Crystal & Symmetry & System & Functional & Remark & Result \\
\hline
Ba5Se3STe & Cm & - & HSE06 & - & mean distance from Se to its 6 nearest neighbours 3.332 Å; mean distance from S to its 6 nearest neighbours 3.279 Å \\
WLiF$_6$ & Fm-3m & Br substitutional on F, site fraction 1/24 & HSE06 & - & density of states within about 0.4 eV of the Fermi level 0.351 states/eV per atom \\
HgPbBaO$_2$Br$_2$ & Cm & neutral vacancy on the O sublattice (4-fold site), 28-atom supercell, elemental reference states & MACE-MPA-0 (machine-learned potential) & - & formation energy 2.83 eV \\
LuCo3B2 & P6/mmm & Y substituting for Lu, 1 in 6 & HSE06 & - & density of states within about 0.4 eV of the Fermi level 0.252 states/eV per atom \\
Sn$_2$As$_2$Se$_5$ & P-3m1 & Ga substitutional on Sn, site fraction 1/8 & r2SCAN+rVV10 & - & lattice constant a 3.935 Å; lattice constant c 16.27 Å; mean distance from the doped site to its 6 nearest neighbours 2.885 Å; change in volume per atom -1.336 % \\
Cu$_3$Ni$_2$Pt (11-20) & P3m1 & d$_{slab}$ = 7.8 Å & optPBE-vdW & - & net magnetic moment 0.15 μB/atom \\
In$_3$Pt$_{12}$Mn & P4/mmm & - & SOGGA & - & density of states within about 0.4 eV of the Fermi level 0.702 states/eV per atom; spin polarisation near the Fermi level 14.51 %; largest spin moment on one atom 3.604 μB \\
tetragonal perovskite lead titanate & - & Se substitutional on Ti, site fraction 1/8 & r2SCAN+rVV10 & - & computed widest gap near the Fermi level 2.388 eV; computed gap between filled and empty levels 2.388 eV \\
IrHgCl$_6$ & C2 & sheet, 2 ML & vdW-DF-cx & doubtful & cleavage energy 0.33 J/m2 \\
LiCaSb & Pnma & (001) surface, 4.1 Å film & HSE12 & - & computed smallest direct gap 1.887 eV \\
ScInN2 & Pmmm & - & r2SCAN-L & - & computed widest gap near the Fermi level 1.409 eV; computed gap between filled and empty levels 1.409 eV \\
Ga$_3$Ti$_7$Hf$_3$Sb$_3$ & P-62m & neutral vacancy on the Sb sublattice, 32-atom supercell, elemental reference states & PET-OMAD-S (machine-learned potential) & - & formation energy 3.33 eV \\
In11GaAl6As18 & P1 & - & HSE06 & - & lattice constant a 9.388 Å; lattice constant b 11.11 Å; lattice constant c 11.11 Å \\
PtRh$_4$Mg$_5$ & P4/mmm & - & PBEsol & - & density of states within about 0.2 eV of the Fermi level 0.544 states/eV per atom; shear modulus (Hill average) 63.37 GPa; Young's modulus (Hill average) 163.4 GPa; elastic constant C11 181.4 GPa; elastic constant C12 104.3 GPa; elastic constant C13 100.6 GPa \\
Al$_3$Au$_2$Y$_3$ & P-62m & Pt substitutional on Au, Pt doping level: 25% & HSE06 & - & density of states within about 0.4 eV of the Fermi level 0.530 states/eV per atom \\
PdIrSr$_2$O$_6$ & P-1 & neutral vacancy on the Sr sublattice, 30 atoms per supercell & HISS & doubtful & net spin moment of the cell 7 μB; largest spin moment on one atom 1.359 μB \\